DFT results

Compound  Symmetry  Functional  ⟨ω<sub>p</sub>⟩ [eV]
CsPt4Ge3  P4/mmm  r2SCAN+rVV10, from the Fermi surface  3.60
Ag<sub>16</sub>O<sub>5</sub>  #111  r2SCAN, from the Fermi surface  1.85
Zr<sub>2</sub>PCl<sub>2</sub>  #166  r2SCAN, from the Fermi surface  4.37
BaMo3Se3  P63/m  r2SCAN+rVV10, from the Fermi surface  2.63
Ir<sub>6</sub>Sn<sub>5</sub>B<sub>2</sub>  #189  r2SCAN+rVV10, from the Fermi surface  3.19
Mo2S3  P21/m  r2SCAN+rVV10, from the Fermi surface  2.85
Hf<sub>3</sub>Se<sub>2</sub>Br<sub>6</sub>  #10  r2SCAN, from the Fermi surface  2.18
Ni<sub>8</sub>Bi<sub>8</sub>SI<sub>2</sub>  #59  r2SCAN+rVV10, from the Fermi surface  2.04